First-principles data

Task: estimate the transition-state theory with Eckart tunneling on r2SCAN-D4//ωB97X-D3(BJ) result for the gas-phase protolysis Al(CH3CH(CH3)O)(CH3)2 + CH3SH → Al(CH3CH(CH3)O)(CH3S)(CH3) + CH4 (remark: the same calculation in ωB97M-V missed its lab check on rates).
Answer: log10 of the rate constant in cm³ molecule⁻¹ s⁻¹ (100 °C, high-pressure limit) -16.1, log10 of the rate constant in cm³ molecule⁻¹ s⁻¹ (200 °C, high-pressure limit) -16.0, log10 of the rate constant in cm³ molecule⁻¹ s⁻¹ (300 °C, high-pressure limit) -15.8 and log10 of the rate constant in cm³ molecule⁻¹ s⁻¹ (400 °C, high-pressure limit) -15.7